{"compound": "BF3 adsorbed on bare β-Si3N4(0001)", "system": "coverage 0.67 per nm², reacted: split into BF2 (on N and Si) and F (on Si), 1 B-F bond opened", "method": "RPBE-D3//r2SCAN+rVV10", "remark": "not checked against measurements; the surface is metastable, as it has a lower form; other products may be lower", "reactive adsorption energy from the gas (negative if exothermic) [eV]": -3.58}
{"compound": "HBr adsorbed on hydroxylated MgO(111), with 13.1 bridging OH per nm²", "system": "coverage 1.09 per nm², reacted: split into Br (unbound) and H (on O), 1 Br-H bond opened", "method": "RPBE-D3//r2SCAN+rVV10", "remark": "not checked against measurements; other products may be lower", "reactive adsorption energy from the gas (negative if exothermic) [eV]": -1.34}
{"compound": "adsorbed SiF4 on a bare monoclinic HfO2 (001) surface", "system": "coverage 0.95 per nm², reacted: split into SiF3 (on Hf and O) and F (on Hf), 1 Si-F bond opened", "method": "HSE06-D3//r2SCAN+rVV10", "remark": "not checked against measurements; the surface is metastable, as it has a lower form; other products may be lower", "reactive adsorption energy from the gas (negative if exothermic) [eV]": -3.21}
{"compound": "CF2 adsorbed on a clean amorphous Al2O3 surface", "system": "coverage 0.90 per nm², reacted: split into CF (on Al and O) and F (on Al), 1 C-F bond opened", "method": "r2SCAN+rVV10", "remark": "not checked against measurements; one small patch, and a learned potential made the glass; other products may be lower", "reactive adsorption energy from the gas (negative if exothermic) [eV]": -3.58}
{"compound": "CoCp2 adsorbed on bare Ta(110)", "system": "coverage 0.81 per nm², reacted: split into CoC10H9 (on Ta) and H (on Ta), 3 Co-C and 2 C-H bonds opened and 1 Co-H bond formed", "method": "rev-vdW-DF2", "remark": "the same calculation in r2SCAN+rVV10 missed its lab check; other products may be lower", "reactive adsorption energy from the gas (negative if exothermic) [eV]": -5.05}
{"compound": "AlEt3 adsorbed on fluorinated rutile TiO2(110), with 5.2 terminal F and 5.2 bridging F per nm²", "system": "coverage 0.87 per nm², reacted: split into AlC2H5 (on F and O) and C4H10 (unbound), 2 Al-C bonds opened and 1 C-C bond formed", "method": "rev-vdW-DF2//r2SCAN+rVV10", "remark": "not checked against measurements; depends on the slab's thickness; counts from the monomer, though the vapour can be largely dimers; the surface is metastable, as it has a lower form; other products may be lower", "reactive adsorption energy from the gas (negative if exothermic) [eV]": -5.01}
{"compound": "AlEt3 adsorbed on GaN(0001), with OH on three in four of the top Ga atoms and H2O on the rest", "system": "coverage 0.95 per nm², reacted: split into AlC4H11O (with OH from the surface, on O) and C2H5 (on Ga), 1 Al-C bond opened", "method": "RPBE-D3//r2SCAN+rVV10", "remark": "not checked against measurements; the slab has an unscreened polarization field; counts from the monomer, though the vapour can be largely dimers; the surface is metastable, as it has a lower form; other products may be lower", "reactive adsorption energy from the gas (negative if exothermic) [eV]": -1.53}
{"compound": "Cu(110) with adsorbed O2 and no other surface species or termination layer", "system": "coverage 0.93 per nm², reacted: split into 2 × O (on Cu), 1 O-O bond opened", "method": "vdW-DF2", "remark": "the same calculation in r2SCAN+rVV10 missed its lab check; other products may be lower", "reactive adsorption energy from the gas (negative if exothermic) [eV]": -3.72}
{"compound": "Si2Cl6 adsorbed on hydroxylated bixbyite In2O3(111), with 3.4 bridging OH per nm²", "system": "coverage 0.56 per nm², reacted: split into SiCl2 (on O), SiOCl3 (with O from the surface, unbound) and Cl (on In), 1 Si-Si and 2 Si-Cl bonds opened and 1 Si-Cl bond formed", "method": "rev-vdW-DF2//r2SCAN+rVV10", "remark": "not checked against measurements; electrons probably enter the slab's conduction band, so it's sensitive to the cell and method; other products may be lower", "reactive adsorption energy from the gas (negative if exothermic) [eV]": -4.12}
{"compound": "NF3 adsorbed on bare InP(110)", "system": "coverage 0.68 per nm², reacted: split into N (on In and P), 2 × F (on P) and F (on In), 3 F-N bonds opened", "method": "r2SCAN+rVV10", "remark": "this method missed its lab check; other products may be lower", "reactive adsorption energy from the gas (negative if exothermic) [eV]": -8.31}